DFT results

PET-MAD-S 1.6 (machine-learned potential) gives the (101̄1) face of Ca₂P [R3̄m, rhombohedral] (3.5-Å-thick slab) a surface energy of 0.61 J/m². PBE gives the (112̄0) face of wurtzite ZnTe (8.5-Å-thick slab) (remark: doubtful: it includes the strain energy of another functional's geometry) a surface energy of 0.19 J/m². Measurements on ZnTe (F-43m) find a surface energy of 0.56 J/m² ((110) face, fracture energy, fracture experiments). PET-OMat-S (machine-learned potential) predicts that the (10-10) surface of NiAs-type NiBi [P63/mmc] (7.1 Å film) has a surface energy of 0.74 J/m². PW91 gives the (101̄0) face of delafossite CoPdO₂ [R3̄m, rhombohedral] (5.8-Å-thick slab) (remark: doubtful: it includes the strain energy of another functional's geometry) a surface energy of 1.94 J/m². r²SCAN gives the (11-20) surface of Al2NP [P3m1] (8.7 Å film) a surface energy of 0.37 J/m². PW91 predicts that the (0 0 1) face of NaSb [P2₁/c, monoclinic] (16.4-Å-thick slab) (remark: doubtful: it includes the strain energy of another functional's geometry) has a surface energy of 0.19 J/m². PBEsol predicts that the (10-11) surface of 3R-CaSi2 [R-3m] (16.1 Å film) has a surface energy of 1.03 J/m². MACE-MPA-0 (machine-learned potential) gives the (112̄0) face of AlGaO₃ [R3c, rhombohedral] (7.3-Å-thick slab) a surface energy of 1.54 J/m². PBEsol gives the (0 1 0) face of AlGaInAs₃ [Cm, monoclinic] (8.2-Å-thick slab) a surface energy of 0.66 J/m². PBE predicts that the (001) surface of galena (PbS) [Fm-3m] (14.9 Å film) (remark: doubtful: it includes the strain energy of another functional's geometry) has a surface energy of 0.20 J/m². PET-OMat-S (machine-learned potential) predicts that the (112̄0) face of InAgAu₃ [P3m1, trigonal] (6.9-Å-thick slab) has a surface energy of 0.63 J/m². PBEsol gives the (0 1 0) face of C54 TiGe₂ (6.4-Å-thick slab) a surface energy of 1.50 J/m². PBEsol gives the (0 0 1) face of Ni₃Pt₂ [C2/m, monoclinic] (4.1-Å-thick slab) a surface energy of 2.51 J/m². MACE-MPA-0 (machine-learned potential) gives the (001) surface of ScAlO3 perovskite [Pnma] (9.9 Å film) a surface energy of 1.59 J/m². PBEsol gives the (11-20) surface of CoNiSi4 [R-3m] (5.7 Å film) (remark: doubtful: it includes the strain energy of another functional's geometry) a surface energy of 1.86 J/m². r2SCAN+rVV10 gives the (112̄0) face of MoP [P6̄m2, hexagonal] (9.6-Å-thick slab) (remark: doubtful: it includes the strain energy of another functional's geometry) a surface energy of 2.87 J/m².